Calculated properties

| crystal | symmetry | system | functional | electron affinity (EA) [eV] |
|---|---|---|---|---|
| Hg2ZnO3 | Cmc21, orthorhombic | (100) slab, d_slab = 10.5 Å | DFT (PBEsol) | 4.79 |